Calculated properties

formula, symmetry, case, functional, remark, result
ruthenium monoaluminide (RuAl), "Pm-3m, #221", "Ga substituting for Al at the (110) antiphase boundary, 1/2[1-11] translation, with the structure then moved off ideal parallel to the fault plane", r²SCAN, not checked against measurements, "E_seg at the site nearest the fault plane, negative for binding -0.054 eV"
carborundum (SiC), "P6_3mc, #186", "Cu_i at the (0001) double Shockley stacking fault (2SSF) of type (6,2), polytype 4H, Zhdanov numbers along the outward normal of the Si face, net charge +1", PBEsol on rescaled r2SCAN geometries (VASP), not checked against measurements; uncertain by about 0.01 eV from the potential step across the fault, "ΔE_seg (most stable site in or adjacent to the polar fault vs. the side where the guest is lower in energy, < 0 if bound) 0.006 eV"
Ru, P63/mmc, Mg on Ru's site at the I1 stacking fault on (0001), r²SCAN, not checked against measurements; the reference site may not be converged, "E_seg at the site nearest the fault plane, negative for binding -0.353 eV"
copper (Cu), "Fm-3m, #225", Ir_Cu at the ISF on the (111) plane, r²SCAN, not checked against measurements, "E_seg at the site nearest the fault plane, negative for binding 0.021 eV; ΔE_seg (most favorable site near the fault, negative = segregation favored) -0.014 eV"